orthorhombic AlGa$_5$P$_6$ (C222, orthorhombic) (+2.4% biaxial (001) strain at constant perpendicular cell length) was studied in PBEsol (remark: doubtful), where its effective mass of electrons equals 0.32 m_0.
MoWSe4 (P-3m1) (+1.2% uniaxial strain along [11-20]) was studied in GFN1-xTB (tight binding) (remark: doubtful), where its effective mass of electrons equals 1.00 m_0.
Within GFN1-xTB (tight binding), Ge7Si3 (R3m) (+1.6% biaxial strain in the (10-10) plane, other dimensions held) (remark: doubtful: the gap is so narrow that the bands may be inverted) is found to have an effective mass of electrons of 0.35 m_0.
Within rev-vdW-DF2, SnGeSe2 (Pmc21) (-0.75% biaxial strain in the (001) plane) (remark: doubtful) is found to have an effective mass of electrons of 0.22 m_0.
paraelectric lithium niobate was studied in WC (remark: doubtful), where its effective mass of electrons equals 0.56 m_0.
Cd2As2O7 (C2/m) (on the lattice of Mg2As2O7) was studied in PBE, where its effective mass of electrons equals 0.31 m_0.
tetragonal titanium orthosilicate (I4$_1$md, tetragonal) was studied in PBEsol, where its effective mass of electrons equals 1.87 m_0.
tetragonal Al$_2$YLuO$_6$ (P4/mmm, tetragonal) was studied in r2SCAN+rVV10, where its effective mass of electrons equals 0.47 m_0.